## clean Mo(110), MoO2Cl2 adsorbed on a full inhibitor layer of methoxytrimethylsilane (bound by SiMe3(OMe) → SiC4H11O* + ½ H2; 2.6 per nm²), less one molecule per cell,, surface cell area 1.54 nm²
optB88-vdW//r2SCAN+rVV10 results
remark: not checked against measurements
adsorption energy for molecular (undissociated) adsorption, negative if favourable: -5.11 eV

## amorphous Si3N4 with surface densities of 4.3 NH2 and 4.3 NH per nm², (dimethylamino)dimethyl(3,3,3-trifluoropropyl)silane adsorbed, surface cell area 1.16 nm²
ωB97M-V//r2SCAN+rVV10 results
remark: not checked against measurements; one patch of a glass that a learned potential made; the slab has a lower form
adsorption energy for molecular (undissociated) adsorption, negative if favourable: -0.96 eV

## amorphous SiO2 with 4.1 OH/nm², MoCl5 adsorbed on a full inhibitor layer of tris(dimethylamino)(methyl)silane (bound by SiMe(NMe2)3 + H* → SiC5H15N2* + C2H7N; 1.4 per nm²), surface cell area 1.45 nm²
optB88-vdW//r2SCAN+rVV10 results
remark: not checked against measurements; one patch of a glass that a learned potential made; the adsorbed precursor is ionized, so this holds only at about one per cell; the slab has a lower form
adsorption energy for molecular (undissociated) adsorption, negative if favourable: -0.98 eV

## clean Ru(0001), dicarbonyl(methylcyclopentadienyl)(nitrosyl)molybdenum adsorbed, surface cell area 1.01 nm²
RPBE//r2SCAN+rVV10 results
remark: not checked against measurements
adsorption energy for molecular (undissociated) adsorption, negative if favourable: -1.59 eV

## clean W(110), Mo(CO)6 adsorbed on a full inhibitor layer of aniline (bound by aniline → C6H6N* + ½ H2; 2.0 per nm²), surface cell area 1.48 nm²
rev-vdW-DF2//r2SCAN+rVV10 results
remark: not checked against measurements
adsorption energy for molecular (undissociated) adsorption, negative if favourable: -0.47 eV

## pristine (100) surface of TiN, 1,3-dimethylimidazol-2-ylidene adsorbed, surface cell area 1.16 nm²
RPBE//r2SCAN+rVV10 results
remark: not checked against measurements
adsorption energy for molecular (undissociated) adsorption, negative if favourable: -0.22 eV

## amorphous Al2O3 with 7.2 OH/nm², MoO2Cl2 adsorbed on a full inhibitor layer of butylamine (bound by BuNH2 + OH* → C4H10N* + H2O; 3.6 per nm²), less one molecule per cell,, surface cell area 1.11 nm²
rev-vdW-DF2//r2SCAN+rVV10 results
remark: not checked against measurements; one patch of a glass that a learned potential made; the slab has a lower form
adsorption energy for molecular (undissociated) adsorption, negative if favourable: -1.06 eV

## bare WC(0001), ending in W, MoCl5 adsorbed on a full inhibitor layer of aniline (bound by aniline → C6H6N* + ½ H2; 3.4 per nm²), less one molecule per cell,, surface cell area 0.88 nm²
r2SCAN+rVV10 results
remark: not checked against measurements
adsorption energy for molecular (undissociated) adsorption, negative if favourable: -4.12 eV

## disordered RuO2 layer on Ru(0001), with 3.8 OH per nm² (a model of ruthenium's native oxide), tricarbonyl(trimethylenemethane)ruthenium adsorbed on a full inhibitor layer of aniline (bound by aniline + OH* → C6H6N* + H2O; 3.8 per nm²), 1.57 nm² cell
rev-vdW-DF2//r2SCAN+rVV10 results
remark: not checked against measurements; its electronic state is in doubt; one patch of a glass that a learned potential made
adsorption energy for molecular (undissociated) adsorption, negative if favourable: -0.40 eV

## monoclinic ZrO2(-111), hydroxylated (4.5 bridging OH per nm²), H2 adsorbed on a full inhibitor layer of butylphosphonic acid (bound by BuPO3H2 + OH* → PC4H10O3* + H2O; 4.5 per nm²), surface cell area 1.33 nm²
r2SCAN+rVV10 results
remark: this method missed its lab check on layers' densities and losses; the reference surface relaxed to a lower form
adsorption energy for molecular (undissociated) adsorption, negative if favourable: -0.06 eV

## H-passivated 4H-SiC(0001) with one H atom per top-layer Si, aniline adsorbed, surface cell area 0.98 nm²
optB88-vdW//r2SCAN+rVV10 results
remark: not checked against measurements; on the hexagonally stacked one of this polytype's two terraces
adsorption energy for molecular (undissociated) adsorption, negative if favourable: -0.57 eV

## bare Si0.5Ge0.5(100), with buckled dimers (p(2×2)), SiH3Cl adsorbed, 1.22 nm² cell
HSE06-D3(BJ)//r2SCAN+rVV10 results
remark: not checked against measurements; one random arrangement of the alloy
adsorption energy for molecular (undissociated) adsorption, negative if favourable: -0.60 eV

## clean Cu(111), RuO4 adsorbed on a full inhibitor layer of aniline (bound by aniline → C6H6N* + ½ H2; 5.4 per nm²), less one molecule per cell,, surface cell area 1.48 nm²
rev-vdW-DF2//r2SCAN+rVV10 results
remark: not checked against measurements; it binds more strongly between the inhibitors; the adsorbed precursor is ionized, so this holds only at about one per cell
adsorption energy for molecular (undissociated) adsorption, negative if favourable: -0.53 eV

## amorphous TiO2 with 4.1 OH per nm², H2O adsorbed on a full inhibitor layer of butanethiol (bound by BuSH + OH* → C4H9S* + H2O; 2.7 per nm²), 1.46 nm² cell
optB88-vdW//r2SCAN+rVV10 results
remark: r2SCAN+rVV10 missed its lab check on layers' densities and losses; one patch of a glass that a learned potential made
adsorption energy for molecular (undissociated) adsorption, negative if favourable: -0.78 eV

## Cu2O(100) with 5.6 bridging OH/nm² (model of native copper oxide), WCl5 adsorbed, surface cell area 1.43 nm²
HSE06-D3(BJ)//r2SCAN+rVV10 results
remark: not checked against measurements; a lower, reacted state exists; an electron probably moves on adsorption; includes a rearrangement of the surface; its electronic state is in doubt
adsorption energy for molecular (undissociated) adsorption, negative if favourable: -2.03 eV

## amorphous Si2N2O functionalized with NH2 at 1.7/nm², OH at 3.4/nm² and NH at 3.4/nm², (tert-butyl)phosphine adsorbed, surface cell area 1.18 nm²
optB88-vdW//r2SCAN+rVV10 results
remark: not checked against measurements; one patch of a glass that a learned potential made; the slab has a lower form
adsorption energy for molecular (undissociated) adsorption, negative if favourable: -0.65 eV

## bare Ge(100), with buckled dimers (p(2×2)), B2H6 adsorbed, 1.28 nm² cell
rev-vdW-DF2//r2SCAN+rVV10 results
remark: this method missed its lab check on desorption
adsorption energy for molecular (undissociated) adsorption, negative if favourable: -0.32 eV

## amorphous HfO2 with 6.7 OH/nm², trichloro(cyclopentadienyl)hafnium adsorbed on a full inhibitor layer of (dimethylamino)trimethylsilane (bound by SiMe3(NMe2) + H* → SiC3H9* + C2H7N; 2.5 per nm²), surface cell area 1.19 nm²
r2SCAN+rVV10 results
remark: not checked against measurements; one patch of a glass that a learned potential made
adsorption energy for molecular (undissociated) adsorption, negative if favourable: -0.76 eV